First-principles data

- a-InGaZnO4 model prepared by cooling at 3 K/ps, Zn atom (with a share of the trapped electrons; neighbours O at 1.95, 1.99 and 2.04 Å; nearest metal Zn at 2.47 Å; 1.82 Å from the defect) at an O vacancy (charge 0; the missing O was bonded to 1 Ga and 3 Zn; nearest metals Ga at 1.6 Å, Zn at 1.8 Å, Zn at 1.8 Å, Zn at 3.1 Å and Ga at 3.4 Å): HSE06 on r2SCAN geometries (remark: such values missed their lab check; a learned potential made the glass) ⁶⁷Zn quadrupole coupling C_Q (eQV_zz/h) -16.3 MHz, asymmetry ηQ of the quadrupole coupling tensor 0.31
- one adsorbed Rh atom at a B-type step (triangular microfacet) of Rh(111) with an alternating Rh–Ag step edge: transition-state theory on PBEsol (remark: the same calculation in r2SCAN+rVV10 missed its lab check on barriers; the adatom is metastable, as it's lower once it enters or rearranges the surface; the added element's arrangement is assumed; the prefactor is assumed, and may be tenfold off) step-down rate per path via exchange with a step-edge atom at 25 °C 500000 s⁻¹, step-down rate per path via exchange with a step-edge atom at 100 °C 1.1e+07 s⁻¹, step-down rate per path via exchange with a step-edge atom at 250 °C 3.5e+08 s⁻¹, step-down rate per path via exchange with a step-edge atom at 400 °C 2.4e+09 s⁻¹
- pair of neutral H and Ir atoms in vacuum, lowest state found, referenced to the free atoms: scalar-relativistic MP2 (remark: not checked against measurements; lacks spin-orbit coupling, which matters here) E_int at R = 1 Å 4.467 eV, E_int at R = 1.1 Å 0.783 eV, E_int at R = 1.2 Å -1.347 eV, E_int at R = 1.3 Å -2.506 eV
- amorphous HfO2 with 6.7 OH per nm², bis(ethylcyclopentadienyl)ruthenium adsorbed on a full inhibitor layer of bis(dimethylamino)dimethylsilane (bound by SiMe2(NMe2)2 + H* → SiC4H12N* + C2H7N; 1.7 per nm²), 1.19 nm² cell: transition-state theory on optB88-vdW//r2SCAN+rVV10 (remark: not checked against measurements; one patch of a glass that a learned potential made; with estimated vibrations) Arrhenius E_des for intact molecular desorption at 250 °C 0.90 eV, log10(k_des/s⁻¹) for molecular desorption at 150 °C 7.5, log10(k_des/s⁻¹) for molecular desorption at 250 °C 9.6, log10(k_des/s⁻¹) for molecular desorption at 350 °C 11.0
- intermetallic Al5W (P6_322), point defect Vac_{W}: PBEsol + dilute-defect thermodynamics with r2SCAN vibrations (remark: the same calculation in r2SCAN missed its lab check on diffusion in compounds) base-10 logarithm of the equilibrium number of defects per lattice site at 400 °C in the stoichiometric compound -15.0, log10 ceq (per lattice site) at 400 °C, Al-rich by 0.2 at.% -8.5, log10 ceq (per lattice site) at 400 °C, W-rich by 0.2 at.% -21.7
- SiO2 (amorphous, surface OH: 4.1 nm⁻²), band of the Hf-N stretch of N bonded to two C and Hf (mixed with the skeletal bend at N bonded to two C and Hf; the lower in wavenumber of 2 such; 2 modes per cell) at the reacting site before the step O-H* + O-Hf(NEtMe)3* → (O)2Hf(NEtMe)2* + HNEtMe (earlier: Hf(NEtMe)4 binds at O-H and loses NEtMe as HNEtMe), in-plane cell area of 1.5 nm²: PBEsol (remark: not checked against measurements; one small patch, and a learned potential made the glass) per-cell infrared absorption intensity for light polarized normal to the surface 2.9 km/mol
- the gas-phase dissociation SbF2Cl⁻ → SbFCl⁻ + F: ωB97M-V//ωB97X-D3(BJ) (remark: not checked against measurements; a ground state's spin is unsure) dissociation energy at 0 K 4.55 eV
- Ru(OH)* → Ru* + OH* on the Ru(10-15) surface: harmonic transition-state theory on r2SCAN+rVV10//rev-vdW-DF2 (remark: the same calculation in rev-vdW-DF2 missed its lab check on barriers) log10 kf(200 °C) in s⁻¹ 6.6, log10 kf(300 °C) in s⁻¹ 7.8, log10 kf(400 °C) in s⁻¹ 8.6, 300 °C reverse rate constant per site at unit coverages, log10(k/s⁻¹) 7.1